Computed values

Formula, System, Functional, Remark, "Initial-state part of the Si 2p3/2 shift (relative to Si bonded to 3 O and C in gaseous Si(nPr)(OMe)3, after adding the adsorbate-free surface's work function) [eV]"
bare TiN (100) substrate, "Si atom (bonded to 3 O and C, and to N of the surface) of intact adsorbed Si(nPr)(OMe)3, adsorbed at a surface density of 0.56 × 10¹⁴ per cm²", r²SCAN ΔSCF on r²SCAN+rVV10 geometries, not checked against measurements, 0.67